Compound	Space group	Case	Theory	Remark	Result
Ba2TlIO6	R-3	-	PBEsol	-	E_form -1.65 eV atom⁻¹
ordered Ga0.6Al0.4P0.2As0.8	R3m	-2.4% uniaxial strain along [11-20], other dimensions held	PET-OMat-S+D3(BJ) (machine-learned potential)	without LO-TO splitting	highest phonon wavenumber at q = 0 (without LO–TO splitting) 390 cm-1
BeZnSi2As4	I-42m	-	HSE06	-	average electron effective mass 0.17 m_0
ordered Mg0.2Zn0.8Se	I-4m2	-4.5% biaxial strain in the (001) plane, other dimensions held	PBEsol	-	static relative permittivity 8.8